| formula | system | functional | remark | result |
|---|---|---|---|---|
| porous low-k organosilicate glass (SiCOH) with two methyl groups per three Si atoms (simulated as Si27C18O45H54) | reaction Si-CH3 + HCl → Si-Cl + CH4 of one molecule with one Si-CH3 bond, at one 1.84 Å bond picked for a low product, with the attacked Si bonded to 3 O and 1 C, and the leaving C to 3 H and 1 Si at angles of 110°, 111° and 111° to the bond, with the molecule beside it, before it reacts | r2SCAN+rVV10 | the glass is a bond-switching model | Bader charge of the attacked Si 3.16 e; Bader charge of the leaving C -0.75 e; Bader charge of the molecule's Cl -0.38 e; Bader charge of the transferred H 0.36 e |
| amorphous hydrogenated silicon carbonitride (a-SiCN:H) containing 39 at.% hydrogen (Si36N22C28H54 model) | reaction Si-H + HF → Si-F + H2 of one molecule with one Si-H bond, at one 1.5 Å bond picked for a low transition state, with the attacked Si bonded to 1 H, 2 N and 1 C, and the leaving H to 1 Si, before the molecule comes | r2SCAN+rVV10 | the glass is a bond-switching model | Bader charge of the attacked Si 2.93 e; Bader charge of the leaving H -0.70 e |
| hydrogenated amorphous silicon carbide (a-SiC:H, 42 at.% H, Si40C44H60 cell) | reaction Si-H + HF → Si-F + H2 of one molecule with one Si-H bond, at one 1.49 Å bond picked for a low transition state, with the attacked Si bonded to H at 1.49, C at 1.85, C at 1.93 and C at 1.97 Å, and the leaving H to 1 Si, in the product | r2SCAN+rVV10 | the glass is a bond-switching model | Bader charge of the attacked Si 2.84 e; Bader charge of the molecule's F -0.88 e |